| compound | symmetry | case | functional | remark | result | measured |
|---|---|---|---|---|---|---|
| PbSnS2 | R-3m, rhombohedral | - | PBEsol | - | bulk modulus 60 GPa | - |
| BaSb2 | Pa-3, cubic | - | PBEsol | - | calculated band gap 0.0 eV | - |
| CdSn2Se2Te | C2/c | C2 order with 56% unlike pairs | SCAN | doubtful: it includes the strain energy of another functional's geometry | formation energy -0.3 eV/atom | - |
| SiC | P63/mmc, hexagonal | - | PBE | - | density 3.902 g/cm³; mean distance to the nearest neighbour 2.043 Å; lattice constant a 2.877 Å; lattice constant c 4.762 Å; shortest distance from Si to another atom 2.043 Å | SiC (phase not stated): density 3.16 g/cm³ (ceramic, 293 K, sintered) |
| Ru2GeSi | Pmn21 | +1% biaxial strain in the (001) plane | LDA | - | density of states within about 0.2 eV of the Fermi level 0.699 states/eV per atom | - |
| In2Ga3P2As3 | Cm, monoclinic | +1.5% (010) biaxial strain, out-of-plane dimension fixed | HSE06@PBE | - | calculated smallest direct gap 0.920 eV | - |
| α-Sn | Fd-3m, cubic | - | WC | - | density of states within about 0.2 eV of the Fermi level 0.066 states/eV per atom | - |
| ordered Sn0.125Ge0.125Si0.75 | Pm, monoclinic | uniaxial [010] strain of +1.5% | PBEsol | - | longest distance from Ge to its first shell of neighbours 2.568 Å; mean transverse strain -0.353 % | - |
| α-PbO | P4/nmm | - | PBE+D3(BJ) | without LO-TO splitting | highest zone-center phonon frequency 395 cm-1 | - |
| MnFe3Ge8 | C222, orthorhombic | - | r2SCAN | - | net magnetic moment 0.5 μB/atom | - |
| ordered GeS0.5Te0.5 | R3m, rhombohedral | +1.5% (10-10) biaxial strain, out-of-plane dimension fixed | HSE06@PBE | - | calculated smallest direct gap 0.667 eV | - |
| TiPtS2Se2 | C2/m, monoclinic | - | r2SCAN+rVV10 | doubtful: the gap is so narrow that the bands may be crossed or inverted | calculated band gap 0.1 eV | - |